DFT results

Cd2SeTe (P4/nmm), (100) surface, 8.3 Å film by SCAN+rVV10 → calculated minimum direct band gap 1.199 eV
(1 0 0) SrZnOTe surface (Cmc21, No. 36), film 10.6 angstroms in thickness by r2SCAN+rVV10 → valence band maximum below the vacuum level 5.04 eV
MnPdTe2 (R3m), sheet, 1 layer by HSE06 → calculated energy band gap 0.00 eV
6R-TaSe2, substitutional rhenium on the tantalum site (site 2 of 2), 1 in every 8 substituted by r2SCAN-L → density of states within about 0.4 eV of the Fermi energy 0.366 states/eV per atom
Fe3Al2Si3 (P-1, No. 2), substitutional thallium on the aluminum site (15-fold site), 1 in every 8 substituted by r²SCAN → substitutional energy 2.92 eV
BaIr (P63/mmc), neutral Ba vacancy, 32-atom cell by r²SCAN → avg. 1NN radial relaxation around the defect (+ outward, − inward) 0.119 Å, largest displacement of a host atom 0.275 Å
(1 0 0) La4RuIr surface (Cmmm, No. 65), film 18.8 angstroms in thickness by r2SCAN+SOC (remark: doubtful: it includes the strain energy of another functional's geometry) → surface energy 0.72 J/m²
TiCr2 (Fd-3m, No. 227), substitutional molybdenum on the titanium site, 1 in every 8 substituted by HSE06 → density of states within about 0.4 eV of the Fermi energy 0.385 states/eV per atom